With r2SCAN+rVV10, we obtain for Pb3O2 (space group #59) a mass per unit volume of 9.87 g/cm3, a formation energy with respect to competing phases of 14 meV per atom, an E_coh of 4.00 eV atom⁻¹ and a density of states at the Fermi level of 0.11 per eV per atom. With DFT (r2SCAN), we obtain for O'3-NaNiO2 (space group #12) a modulus of rigidity of 81 GPa and a Young's modulus E of 202 GPa. Calculations on Fe5AsN4 (space group #82) with r2SCAN+rVV10 yield a ΔHf of -0.07 eV atom⁻¹. Calculations on ScB3O6 (space group #194) with r2SCAN+U yield a ΔHf of -2.93 eV atom⁻¹. Calculations on Sr2MoO5 (space group #33) with DFT (r2SCAN) yield a net spin moment of 0.00 μB per atom. With DFT (r2SCAN), we obtain for ZrMnAu2 (space group #216) a net spin moment of 0.00 μB per atom. Calculations on Co2PdZn2 (space group #139) (double counting: fixed, bands: r2scan, kelvin: 600) with r2SCAN+DMFT at 600 K with a fixed double counting, paramagnetic yield a PM-state E_gap (DMFT) of 0.0 eV, a max. long-lived local moment mz (DMFT, PM phase) of 0.60 μ_B and a largest DMFT instantaneous on-site magnetic moment (z component) of 1.47 μ_B. Calculations on FeVO2(OH)2 (space group #11) with r2SCAN+U yield a mass per unit volume of 4.10 g/cm3 and a formation energy with respect to competing phases of 2 meV per atom. With r2SCAN+rVV10, we obtain for YBiIn2O6 (space group Pmc21) an average volume per atom of 13.2 A^3/atom. Calculations on NiPd5Tl2H2 (space group P4/mmm) (double counting: fixed, bands: r2scan, kelvin: 600) with r2SCAN+DMFT at 600 K with a fixed double counting yield a magnetic-ion share of the DMFT DOS at the gap edge where that share is smaller (0 if gapless or if a wide band sets the gap) of 0.00 %. Calculations on MgAl2Se4 spinel with DFT (r2SCAN) yield a mass per unit volume of 4.20 g/cm3, a formation energy with respect to competing phases of 51 meV per atom and an E_coh of 3.83 eV atom⁻¹. With r2SCAN+DMFT at 600 K with a fixed double counting, we obtain for Fe2VSi (space group Fm-3m) (double counting: fixed, bands: r2scan, kelvin: 600) a magnetic-ion share of the DMFT DOS at the gap edge where that share is smaller (0 if gapless or if a wide band sets the gap) of 0.00 %. With AMSET (on r2SCAN's bands), we obtain for CuGa2PS2 (space group I-4m2) (light: 638, lifetime: 1, gap: HSE06, bands: semilocal) an electron drift mobility in the PV cell of 658.2 cm2/V·s and a hole mobility (μh) of the cell's absorber of 74.2 cm2/V·s. Calculations on FeGa2Te4 (space group #82) with r2SCAN+rVV10 yield a ΔHf of -0.27 eV atom⁻¹. With DFT (r2SCAN), we obtain for Fe2WO6 (space group #162) a bulk modulus K of 236 GPa. With r2SCAN+U, we obtain for CaFeScO4 (space group #26) a computed Eg (direct) of 2.10 eV.